[r2SCAN meta-GGA] HfO2 [Pca21], interstitial Si, in the lowest form on its migration path (remark: a rival form or path lies close; not checked against measurements): relaxation volume in charge state 0 = 13.0 Å^3
[RPBE] fcc Ir [Fm-3m], vanadium (V, which isn't a vacancy) on Ir's site (remark: the same calculation in PBEsol missed its lab check): trace of the relaxation volume tensor = -1.4 Å^3, biaxial strain coefficient of the formation energy, (111) plane, tensile strain positive = 44 meV/%, dE_f/dε (uniaxial stress ∥ [100], tensile ε > 0) = 13 meV/%
[DD-r²SCAN] CuAu-I ordered In0.5Ga0.5As [P-4m2], defect pair of a H interstitial and a Si substitutional on Ga (H_i–Si_Ga), an ordered alloy, in its lowest form at each charge (remark: not checked against measurements): relaxation volume in charge state 0 = -0.4 Å^3, slope of the defect formation energy versus biaxial strain in the (001) plane (tensile positive) for charge state 0 = -3 meV/%, minimum strain derivative of the defect formation energy over orientations, uniaxial tension along [100] of the tetragonal cell, charge state 0 = -3 meV/%, max ∂E_form/∂ε for uniaxial stress along tetragonal [100], tension positive, maximum taken over orientations, charge state q = 0 = 0 meV/%
[r2SCAN meta-GGA] Rh [Fm-3m], interstitial S, most stable site, S next to 6 Rh (remark: rough, from a coarse k-mesh): trace of the relaxation volume tensor = 19.1 Å^3